Q: What does r2SCAN meta-GGA give for a Hf_Ni center in nickel(II) aluminate (NiAl2O4) [#141] (substituted fraction x = 1/4) (remark: doubtful: the cells may be in different spin or electronic states, so their differences needn't come from the stated change)?
A: The D(E) averaged from about 0.4 eV below to about 0.4 eV above E_F is 0.114 states/eV per atom and the largest atomic spin magnetic moment is 1.319 Bohr magnetons.

Task: estimate the HSE06 hybrid DFT result for a C_i× center in Y3PtGa3Sn2 [#157] (calculated in a cell of 27 atoms).
Answer: D(E) averaged from about 0.4 eV below to about 0.4 eV above E_F 0.341 states/eV per atom

Task: estimate the BEEF-vdW result for Ca2AgIn [Fm-3m].
Answer: D(E) averaged from about 0.4 eV below to about 0.4 eV above E_F 0.664 states/eV per atom

Task: estimate the r2SCAN meta-GGA result for NbCo [#62].
Answer: D(E) averaged from about 0.4 eV below to about 0.4 eV above E_F 0.727 states/eV per atom

Q: What does GGA-PBEsol give for ω-titanium?
A: The D(E) averaged from about 0.4 eV below to about 0.4 eV above E_F is 1.150 states/eV per atom.

Q: What does rev-vdW-DF2 give for Rh4PdAl5 [P4/mmm]?
A: The D(E) averaged from about 0.4 eV below to about 0.4 eV above E_F is 0.306 states/eV per atom.

Q: What does MGGAC give for ordered Sr0.25Ca0.75Mg [#123]?
A: The D(E) averaged from about 0.4 eV below to about 0.4 eV above E_F is 0.745 states/eV per atom.

Q: What does SOGGA give for an Ag_Au× center (5-fold site) in La2Au3AgAl4 [#115] (calculated in a cell of 30 atoms)?
A: The D(E) averaged from about 0.4 eV below to about 0.4 eV above E_F is 0.557 states/eV per atom.

Q: What does HSE06 hybrid DFT give for a Re_Y center in Y2BiO2 [#139] (substituted fraction x = 1/10)?
A: The D(E) averaged from about 0.4 eV below to about 0.4 eV above E_F is 0.130 states/eV per atom, the degree of spin polarisation around E_F is -0.03 %, the total magnetic moment per cell is 1.055 Bohr magnetons and the largest atomic spin magnetic moment is 0.765 Bohr magnetons.

Task: estimate the SOGGA result for a C_i× center in ordered NbW0.5Mo0.5 [#123] (calculated in a cell of 32 atoms).
Answer: D(E) averaged from about 0.4 eV below to about 0.4 eV above E_F 0.625 states/eV per atom

Q: What does SCAN give for a Cd_Cu center (site 1 of 4) in Pt4PdCu7 [#164] (14.3% Cd substitution)?
A: The D(E) averaged from about 0.4 eV below to about 0.4 eV above E_F is 0.418 states/eV per atom.

Q: What does r²SCAN+SOC give for an O_N center (site 3 of 8) in ordered Ta0.5Nb0.5N [#156] (12.5% O substitution)?
A: The D(E) averaged from about 0.4 eV below to about 0.4 eV above E_F is 0.252 states/eV per atom.

Task: estimate the r²SCAN+rVV10 result for Zr2Ni4GaSb [#164].
Answer: D(E) averaged from about 0.4 eV below to about 0.4 eV above E_F 0.499 states/eV per atom

Task: estimate the r2SCAN meta-GGA result for a Pb_Al center (next to 6 Al, 4 Ni and 4 Ru) in RuRhNiAl3 [#99] (16.7% Pb substitution).
Answer: D(E) averaged from about 0.4 eV below to about 0.4 eV above E_F 0.341 states/eV per atom

Q: What does GGA-PBEsol give for an Al_Zn center in MnNi3Zn2 [#123] (substituted fraction x = 1/8)?
A: The D(E) averaged from about 0.4 eV below to about 0.4 eV above E_F is 0.560 states/eV per atom, the degree of spin polarisation around E_F is -4.07 %, the total magnetic moment per cell is 16.9 Bohr magnetons and the largest atomic spin magnetic moment is 3.315 Bohr magnetons.

Q: What does BEEF-vdW give for Au substituting for Zn in Rh4NiZnIn2 [P4/mmm] (1 in 4)?
A: The D(E) averaged from about 0.4 eV below to about 0.4 eV above E_F is 0.737 states/eV per atom, the degree of spin polarisation around E_F is -37.44 %, the total magnetic moment per cell is 8.069 Bohr magnetons and the largest atomic spin magnetic moment is 0.911 Bohr magnetons.

Q: What does N12 give for MnFe2Ni2 [#12] (remark: doubtful)?
A: The D(E) averaged from about 0.4 eV below to about 0.4 eV above E_F is 1.448 states/eV per atom, the degree of spin polarisation around E_F is -16.71 % and the largest atomic spin magnetic moment is 1.317 Bohr magnetons.

Task: estimate the HSE06 hybrid DFT result for a Hg_Ag center in MgSc4AgZn2 [#166] (25% Hg substitution).
Answer: D(E) averaged from about 0.4 eV below to about 0.4 eV above E_F 0.561 states/eV per atom

Task: estimate the rVV10 result for GaB3N2P2 [#8].
Answer: D(E) averaged from about 0.4 eV below to about 0.4 eV above E_F 0.108 states/eV per atom

Task: estimate the vdW-DF-cx result for Mo2CoNi [#139].
Answer: D(E) averaged from about 0.4 eV below to about 0.4 eV above E_F 0.972 states/eV per atom, degree of spin polarisation around E_F 3.49 % and largest atomic spin magnetic moment 0.454 Bohr magnetons

Q: What does r2SCAN meta-GGA give for a neutral Mg-on-Au antisite in Mg3Pt2Au [P4/mmm] (54-atom cell)?
A: The D(E) averaged from about 0.4 eV below to about 0.4 eV above E_F is 0.241 states/eV per atom.

Q: What does HISS give for a Zr_i× center in YZrP2 [#166] (calculated in a cell of 28 atoms)?
A: The D(E) averaged from about 0.4 eV below to about 0.4 eV above E_F is 0.298 states/eV per atom.

Task: estimate the HISS result for Nb3Ru [#123].
Answer: D(E) averaged from about 0.4 eV below to about 0.4 eV above E_F 0.436 states/eV per atom

Task: estimate the r2SCAN meta-GGA result for a Ga_Zn center (site 2 of 2) in TaPt4Zn3 [#123] (8.33% Ga substitution).
Answer: D(E) averaged from about 0.4 eV below to about 0.4 eV above E_F 0.320 states/eV per atom